Simulation summary

rev-vdW-DF2 gives Ru(10-15) bearing a Cp adlayer (surface cell area 1.69 nm²) (remark: not checked against measurements) an average formation energy per adsorbate with respect to CH₄ and H₂ gases, 0.6 adsorbates/nm² of 3.27 eV, an average formation energy per adsorbate with respect to CH₄ and H₂ gases, 1.2 adsorbates/nm² of 3.40 eV, an average formation energy per adsorbate with respect to CH₄ and H₂ gases, 1.8 adsorbates/nm² of 3.45 eV, an average formation energy per adsorbate with respect to CH₄ and H₂ gases, 2.4 adsorbates/nm² of 3.46 eV, an average formation energy per adsorbate with respect to CH₄ and H₂ gases, 3.0 adsorbates/nm² of 3.75 eV and an average formation energy per adsorbate with respect to CH₄ and H₂ gases, 3.5 adsorbates/nm² of 4.10 eV. r²SCAN+rVV10//rev-vdW-DF2 predicts that fluorine adatom layer on the silicon-terminated Mo₅Si₃(110) surface (surface cell area 1.01 nm²) (remark: not checked against measurements; the surface itself rearranges; at best metastable in rev-vdW-DF2; may be far too high, as forms that rebuild the surface were set aside) has an average formation energy per adsorbate with respect to F₂ gas, 17.9 adsorbates/nm² of -3.66 eV. r²SCAN+rVV10//rev-vdW-DF2 predicts that Ir/Ir(211) (surface cell area 1.09 nm²) (remark: not checked against measurements; lies above a mixture of thinner and denser layers in rev-vdW-DF2) has an E_f per adsorbate at 3.7 nm⁻² (average, referenced to bulk Ir) of 0.17 eV, an E_f per adsorbate at 9.1 nm⁻² (average, referenced to bulk Ir) of 0.10 eV, an E_f per adsorbate at 12.8 nm⁻² (average, referenced to bulk Ir) of 0.09 eV and an E_f per adsorbate at 14.6 nm⁻² (average, referenced to bulk Ir) of 0.07 eV. r²SCAN+rVV10//rev-vdW-DF2 gives N/NiSi(111) adlayer system with atomic N on the mixed Ni/Si termination (surface cell area 1.16 nm²) (remark: not checked against measurements) an average formation energy per adsorbate with respect to N₂ gas, 0.9 adsorbates/nm² of -0.84 eV and an average formation energy per adsorbate with respect to N₂ gas, 3.5 adsorbates/nm² of -0.83 eV.